Calculated properties

YBi3O4Se2 (Amm2), -1% biaxial strain in the (001) plane by DFT (r2SCAN) → longest Se bond length in the first coordination shell 3.832 Å, strain perpendicular to the (001) plane 0.729 %
monoclinic SiGeO₄ (C2/c) by hybrid DFT (HSE06) (remark: doubtful: it includes the strain energy of another functional's geometry) → ΔE_mix vs. C2/c SiO₂ and C2/c GeO₂ 9.229 meV per atom
rhombohedral SnCuGe₂O₆ (R3) by rVV10 → bulk modulus B 89 GPa
monoclinic B₃AlP₃Sb (Cm) by r2SCAN+D3(BJ) → calculated lowest direct bandgap 0.572 eV
orthorhombic AgAu₅ (Cmmm), -1% uniaxial strain along [010] by PET-OMAD-S (machine-learned potential) → V/N 16.9 Å^3/atom
monoclinic Al₂InScN₄ (C2/m), -0.8% biaxial strain in the (100) plane by PET-OMat-S (machine-learned potential) → strain-induced change in total energy 2.161 meV per atom, mean in-plane normal stress in the tension-positive convention -4.219 GPa
rhombohedral Ga₅InP₆ (R3) by PET-MAD-S 1.6 (machine-learned potential) → formation enthalpy -0.48 eV/atom
Co2AlSi (Fm-3m), -0.8% biaxial strain in the (110) plane by vdW-DF2 → lowest optical phonon frequency at Γ (imaginary shown as negative) 207.1 cm⁻¹